{"compound": "O vacancy defect near the interface of an amorphous Al2O3 film with a β-Ga2O3(-201) substrate", "system": "6.0 Å into the β-Ga2O3 from interface 2, at a site bonded to 4 Ga", "method": "HISS", "remark": "one site in one model; the same calculation in HSE06 missed its lab check", "transition level above valence band of β-Ga2O3 (+2/0) [eV]": 4.18}